We ran DFT-r2SCAN on Ba2PaZrO6 (space group P4/mmm) and found that its magnetic moment at the Pa site is 0.57 Bohr magnetons.
We ran DFT-r2SCAN on LaAuGa (space group Pnma) and found that its formation enthalpy is -0.86 eV per atom.